formula & space group & system & functional & remark & result \\
\hline
single Ta vacancy in amorphous Ta$_{39}$Al$_{14}$N$_{47}$ & - & averaged over sites & DFT-r2SCAN & not checked against measurements; a learned potential made the glass; sites were chosen for an easy hop of the host's atom & activation barrier for an adjacent Ta atom to fill the vacancy 1.46 eV \\
quartz (silicon(IV) oxide) & P3$_{2}$21 & arsenic-hydrogen pair ($\mathrm{As_{Si}}$–$\mathrm{H_{i}}$), μ$_{tot}$(q = 0) = 0 μB, μ$_{tot}$(q = -1) = 1 μB & HISS & it has rearranged away from the named sites; one charge is never the lowest (negative U); this method missed its lab check & (0/-1) CTL above the VBM 7.97 eV; (0/-1) CTL below the CBM 1.00 eV \\
BuPO3H2 adsorbed on amorphous Al2O3 with 7.2 OH per nm² & - & coverage 0.45 per nm², intact & r2SCAN+rVV10 & not checked against measurements; one small patch, and a learned potential made the glass; the surface is metastable, as it has a lower form & binding energy to the surface (negative if bound) -2.61 eV \\
OH-terminated a-WO$_{3}$ (4.1 OH/nm²) as a model for tungsten native oxide & - & reaction [C4H9S]* + MoO2Cl2 → Cl* + [C4H9S]MoO2Cl at a full inhibitor layer of butanethiol (bound by BuSH + OH* → C4H9S* + H2O; 4.1 per nm²), less one molecule per cell,, at a gas pressure of 10 Pa, in a 1.46 nm² simulation cell & transition-state theory on optB88-vdW//r2SCAN+rVV10 & not checked against measurements; from a constrained structure, not a true saddle; in the adsorbed product the ligand only bridges to the surface; one patch of a glass that a learned potential made; other bonds change too; the separated products may be too high; with estimated vibrations & log10 of the net turnover frequency in s⁻¹ at 250 °C, neglecting competing reactions -3.6; log10 of the net turnover frequency in s⁻¹ at 400 °C, neglecting competing reactions -3.0; log10 of the net turnover frequency in s⁻¹ at 550 °C, neglecting competing reactions -2.6 \\
In-Ga-Zn oxide (amorphous, 1:2:1 metal atomic ratio) & - & O atom (bonded to 2 In and 1 Ga; 2.96 Å from the defect) at an O vacancy (charge 0; the missing O was bonded to 1 In, 2 Ga and 1 Zn; nearest metals Ga at 1.6 Å, In at 1.7 Å, Ga at 2.1 Å, Zn at 2.5 Å and Zn at 3.6 Å) & DFT-r2SCAN & not checked against measurements; a learned potential made the glass; with the core hole its sign may differ & O 1s XPS binding energy shift (initial-state approximation) referenced to the mean of all O sites in the defect-free film -0.69 eV; O 1s binding energy shift in the initial-state approximation, relative to the same atom without the defect -0.11 eV \\
HfZrO4 & Pc & Ga on Hf's site, polar orthorhombic phase, Hf and Zr in alternate (001) planes, charge -2, spin 1/2, about C1 symmetry, nucleus: O with 2 Zr at 2.06 to 2.16 Å and 1 Hf at 2.09 Å, 2.67 Å from the atom with the most spin & DFT-HSE06 & this charge is never the stable one & a$_{iso}$(¹⁷O) -36.3 MHz; ¹⁷O anisotropic hfi parameter (A∥ − a)/2 -3.53 MHz; spin-up minus spin-down electron count in the atom's Voronoi cell 0.045 electrons; s-projected spin magnetization within the atom's PAW sphere 0.004 electrons; site-projected net spin of p character (PAW sphere) 0.015 electrons \\
Ge–Ge bond cleavage by water in the Ge cluster model Ge(GeH$_{3}$)$_{3}$-GeH$_{3}$ in the aqueous phase & - & direct pathway with no adduct intermediate, in pure water, 3 extra water molecules treated explicitly & B3LYP-D4/C-PCM & this method missed its lab check; rough, as its top isn't a saddle; ωB97M-V's barriers for Ge and SiGe are far above those from measured etch rates & free-energy increase ΔG at 25 °C between the two states identified by ωB97M-V as setting the barrier 190.2 kJ/mol \\
reaction MoCl$_{4}$* + B* → MoCl$_{3}$* + BCl* on the Mo(110) surface & - & - & optB88-vdW//rev-vdW-DF2 & this method puts whole depositions too far uphill & reaction energy E$_{rxn}$, non-interacting separate adsorbates 0.92 eV \\
gaseous PbH2⁺ & - & doublet, in loosely held pieces, cation of: lead dihydride & ωB97X-D3(BJ) & - & minimum interatomic separation between Pb and H 2.535 Å; H–Pb–H angle 17 deg \\
monoclinic ZrO2 & P21/c & interstitial Ta & G0W0@r2SCAN + r2SCAN relaxation energies & a lower state may be missing; spin-orbit coupling matters here, and is left out; less sure for a partly filled d or f shell; the host's gap may be too narrow; not converged with the cell's size; not checked against measurements & (+3/+2) CTL above the VBM 3.38 eV; (+2/+1) CTL above the VBM 4.04 eV \\
amorphous InGaZnO4 of low density (4.75 g/cm³) & - & Zn atom (bonded to 3 O; 3.01 Å from the defect) at interstitial H (charge +1; as a hydroxyl; nearest metals In at 2.8 Å, In at 2.8 Å, Ga at 2.8 Å, In at 2.9 Å and Ga at 2.9 Å) & LAK on r2SCAN geometries & such values missed their lab check; a learned potential made the glass & zinc-67 quadrupolar coupling C_Q 51.0 MHz \\
B–O bond cleavage in the borosilicate glass cluster model [B(OH)F$_{2}$-OSiH$_{3}$]⁻ by HF$_{2}$⁻ in aqueous solution & - & dissociative reaction path, 1 M etchant, 3 added explicit waters & r2SCAN-D4/SMD//B3LYP-D4 & this method missed its lab check; in ωB97M-V/SMD it lies below a neighboring minimum, so is no barrier from that side; continuum solvation is poor at so high a charge & Gibbs energy of the first transition state relative to the separated reactants (B-O breaks and H transfer, 25 °C) 74.9 kJ/mol \\
the gas-phase ion-pair formation e⁻ + Mg(OEt)2 → Mg(OEt)⁻ + OEt⁺ (rearranged) + e⁻ & - & - & PBE0-D3(BJ)//ωB97X-D3(BJ) & not checked against measurements & thermochemical threshold at 0 K 8.93 eV \\
clean Si(001)-(2×1) surface & - & reaction AsH3(g) → AsH2* + H* (dissociative adsorption; AsH2 goes to the Si atom and H to the Ge atom) at neighbouring atoms of two dimers in one row (bare Si and bare Ge), cell cross-section 2.36 nm² parallel to the surface & r2SCAN+rVV10 & this method missed its lab check on barriers; a state with two lone dangling bonds may have a lower, spin-polarized form & ΔE‡ (from the adsorbed state) 0.37 eV; E$_{TS}$ relative to separated reactants -0.61 eV; reverse activation energy 1.33 eV \\
clean Cu$_{2}$O(111) surface & - & ordered monolayer of the thiol C12H23F3S (R-SH → RS* + H*, R = 12,12,12-trifluorododecyl, H* on a surface anion), areal density 2.15 nm⁻², 2-molecule supercell & r2SCAN+rVV10 on rev-vdW-DF2 geometries & not checked against measurements; a non-stoichiometric surface may be more stable; includes a rearrangement of the surface & monolayer formation energy per molecule from the uncoated substrate and the vapor (negative values favorable) -3.22 eV \\
elemental rhodium (Rh) & Fm$\bar{3}$m & hop of a single Zn impurity into an adjacent Rh vacancy, jump vector (0, 0.5, 0.5) in fractional coordinates, jump length 2.69 Å & RPBE & not checked against measurements & migration energy E$_{m}$ 0.60 eV \\
splitting of Ta((CH$_{3}$)$_{3}$CN)(NH) into Ta(NH) and (CH$_{3}$)$_{3}$CN (all species adsorbed) on nitrogen-terminated epsilon-TaN(10$\bar{1}$1) & - & - & RPBE//rev-vdW-DF2 & the saddle has no imaginary mode on a rigid slab & activation energy from the adsorbed reactant 1.48 eV \\
B-doped tetragonal (P42/nmc) HfO$_{2}$ with B on 12.5% of cation sites and compensating vacancies on 3.12% of O sites & - & fully relaxed, single Hf$_{28}$B$_{4}$O$_{62}$ SQS & r2SCAN+rVV10 & the tetragonal cell is distorted, and is tetragonal only on average & average QTAIM atomic charge of B 2.42 e; average QTAIM atomic charge of Hf 2.72 e; average QTAIM atomic charge of O -1.38 e \\
a-HfO$_{2}$ (6.7 OH/nm²) & - & reaction O-H* + PH3 → O-PH2* + H2, at a gas pressure of 10 Pa, in a 1.19 nm² simulation cell & transition-state theory on ωB97M-V//r2SCAN+rVV10 & r2SCAN+rVV10 missed its lab check on sticking probabilities; a lower path may exist; one patch of a glass that a learned potential made; with estimated vibrations & Arrhenius activation energy of the surface reaction starting from the adsorbed state at 250 °C 2.57 eV; lg(k/s⁻¹) for the reaction starting from the adsorbed state, 250 °C -13.2; log10(k_−1/s⁻¹) for the reverse step at 250 °C -5.3; base-10 logarithm of the reactive sticking coefficient, 250 °C -23.4 \\
NaCl-type ZnO with Mg substituting 25% of the cations & - & fully relaxed, single Zn$_{36}$Mg$_{12}$O$_{48}$ SQS & r2SCAN+rVV10 & this method missed its lab check & relative energy (wurtzite phase = 0) 50.0 meV per formula unit \\
aluminium (Al) & Fm$\bar{3}$m & defect pair of copper and off-center sulfur, each replacing one aluminum atom,, supercell of 108 sites, pair distance 3.11 Å, ideal sites 2.82 Å apart, no shared host neighbours, S with 3 neighbouring Al & PBEsol on rescaled r2SCAN geometries & the same calculation in r2SCAN missed its lab check on indium's pairs in Cu and Ag; takes r2SCAN's k-mesh correction, which is too large for this functional; may include binding to the vacancy beside S; may not be converged with the k-mesh & binding energy E$_{b}$ (positive values indicate an attractive interaction) 0.048 eV \\
monoclinic (P21/c) ZrO2 with La on 6.25% of the cation sites and V on 6.25% of the cation sites & - & stress-free, one quasi-random Zr28La2V2O64 cell & DFT-PBEsol & not checked against measurements & smallest pseudocubic lattice constant 5.146 Å; pseudocubic lattice parameter b$_{pc}$, with a$_{pc}$ ≤ b$_{pc}$ ≤ c$_{pc}$ 5.199 Å; length of the longest pseudocubic cell edge 5.375 Å \\
isolated Ar⁰–Lu⁰ atom pair & - & head-on impact, CM-frame energies, lowest electronic state obtained & scalar-relativistic LDA & not checked against measurements & distance of closest approach at 1 eV 2.253 Å; distance of closest approach at 3 eV 1.980 Å; distance of closest approach at 10 eV 1.670 Å; distance of closest approach at 30 eV 1.380 Å; distance of closest approach at 100 eV 1.072 Å; distance of closest approach at 300 eV 0.824 Å \\
In(NMe2)3 adsorbed on hydroxylated wurtzite ZnO(0001), with 5.6 bridging OH per nm² & - & coverage 0.92 per nm², intact & r2SCAN+rVV10 & the slab has an unscreened polarization field; a bond of the surface opens & E$_{def}$,surf 1.98 eV; molecular deformation energy on adsorption 1.39 eV; interaction energy of the deformed adsorbate and surface -7.24 eV; nonlocal dispersion contribution to the adsorption energy -0.85 eV \\